mBEEF gives PtSbTe (space group Pmn21) a formation energy of -0.51 eV per atom. HSE06 hybrid DFT predicts that rhombohedral TaBiBa2O6 has a formation energy of -2.58 eV per atom. r2SCAN meta-GGA gives SnNiCuAgTe4 (space group I-4) a formation energy of -0.12 eV per atom. r2SCAN meta-GGA predicts that In4BAs3Sb2 (space group Cm) has a formation energy of -0.08 eV per atom. SevenNet-0 (machine-learned potential) gives ordered Zn0.5Cd0.5S0.25Se0.5Te0.25 (space group Cm) a formation energy of -0.61 eV per atom. GGA-PBEsol predicts that Al2GaTl2N5 (space group I-4m2) (remark: doubtful: two programs disagree under PBEsol) has a formation energy of -0.29 eV per atom. r2SCAN meta-GGA gives AlCuAg2 (space group P4mm) a formation energy of -0.06 eV per atom. BEEF-vdW gives In4AlP5 (space group Imm2) a formation energy of -0.30 eV per atom. GGA-PBEsol predicts that LuLiTe2 (space group R-3m) has a formation energy of -1.24 eV per atom. WC predicts that Al2Cu2Pd2TiNb (space group P-4m2) (remark: doubtful: it includes the strain energy of another functional's geometry) has a formation energy of -0.45 eV per atom. r2SCAN meta-GGA predicts that Ti2AuAg3 (space group P4mm) has a formation energy of -0.09 eV per atom. r²SCAN-L gives ordered Hf0.5Ti0.5SSe (space group P3m1) (remark: doubtful: it includes the strain energy of another functional's geometry) a formation energy of -1.48 eV per atom. PET-OMAD-S (machine-learned potential) gives Mo2WNb (space group Imm2) a formation energy of -0.07 eV per atom. rVV10 gives ordered SnS0.5Se1.5 (space group Pm) a formation energy of -0.35 eV per atom. MACE-MPA-0 (machine-learned potential) gives Sn2Zr (space group Fddd) a formation energy of -0.43 eV per atom. LAK predicts that SnZnAgTi (space group P4mm) has a formation energy of 0.02 eV per atom. GGA-PBEsol predicts that ZnCu2Sc3 (space group P4/mmm) has a formation energy of -0.31 eV per atom. r2SCAN meta-GGA predicts that HfMnBr6 (space group R-3) has a formation energy of -1.55 eV per atom. r2SCAN meta-GGA gives Mg2Ge2As3P (space group C2) a formation energy of -0.37 eV per atom. GGA-PBEsol gives HfPbO3 (space group Ima2) a formation energy of -2.60 eV per atom. rVV10 gives InAuTe2 (space group P1) a formation energy of -0.13 eV per atom. SCAN predicts that ordered AuAlSe1.5Te0.5 (space group C2) (remark: doubtful: it includes the strain energy of another functional's geometry) has a formation energy of -0.50 eV per atom. HSE06 hybrid DFT predicts that Pd4TiMg3 (space group P4/mmm) has a formation energy of -0.80 eV per atom. PET-OMat-S (machine-learned potential) predicts that LaRuSi3 (space group I4mm) has a formation energy of -0.70 eV per atom.